First-principles data

crystal & symmetry & system & method & result \\
\hline
IrNiSi$_2$ & Pmn2$_1$, No. 31 & shear strain of +0.75% between the [100] and [001] directions & DFT (r2SCAN) & density of electronic states g(E) within roughly 0.2 eV on either side of the Fermi level 0.156 states/eV per atom; strain energy 0.288 meV atom⁻¹; shear stress component 0.926 GPa \\
Li$_2$AgBi & Fm$\bar{3}$m, No. 225 & - & DFT-LDA & lattice parameter along the a axis 6.501 Å; mass density 7.996 g cm⁻³; avg. NN distance r$_{NN}$ 2.815 Å \\